Computed values

3C-SiC (F-43m), Na on C's site | DFT-r2SCAN | shortest Na–Si separation, defect charge +3: 2.33 Å | Na off-site displacement, q = +3: 0.94 Å | shortest Na–Si separation, defect charge +2: 2.31 Å | Na off-site displacement, q = +2: 0.93 Å | shortest Na–Si separation, defect charge +1: 2.35 Å | Na off-site displacement, q = +1: 0.96 Å